* Sr2GaNbO6 [I4/m], (100) surface: r2SCAN ionization potential 6.36 eV
* Lu3CuGeS7 [P63], (10-10) surface: r2SCAN ionization potential 5.86 eV
* Mg4HgS5 (magnesium mercury sulfide) [I-4], (210) facet: r2SCAN ionization potential 6.42 eV
* radium nitrate (001) surface [P2_1/m]: r2SCAN+rVV10 ionization potential 7.27 eV
* Ge3 Mo2 O9 (010) surface [P-1]: r2SCAN+U ionization potential 5.80 eV
* dinickel orthosilicate (100) surface [Fd-3m]: r2SCAN+U ionization potential 6.82 eV
* Ba8Ni3Ta4O24 (barium nickel tantalum oxide) [R-3m], (0001) facet, nonmagnetic calculation: r2SCAN+U ionization potential 4.58 eV
* thorium disulphide (0001) surface [P6_3/mmc]: r2SCAN+rVV10 ionization potential 6.99 eV
* Al1 Cs1 O4 Te1 (010) surface [Cmc2_1]: r2SCAN ionization potential 4.61 eV
* barium carbodiimide (01-12) surface [R-3m]: r2SCAN+rVV10 ionization potential 4.00 eV
* SrV2O5 (strontium vanadium oxide) [Pmmn], (011) facet: r2SCAN ionization potential 3.94 eV
* As1 Hf1 Na1 O5 (100) surface [C2/c]: r2SCAN ionization potential 7.34 eV
* Cl1 I2 La1 (100) surface [P2_1/m]: r2SCAN+rVV10 ionization potential 6.90 eV
* Si2C2H (0001) surface [P-3m1]: r2SCAN+rVV10 ionization potential 4.09 eV
* LiScTe2 (lithium scandium telluride) [Fd-3m], (100) facet: r2SCAN ionization potential 5.15 eV
* Ca7Sc2O10 [Cmcm], (130) surface: r2SCAN ionization potential 3.93 eV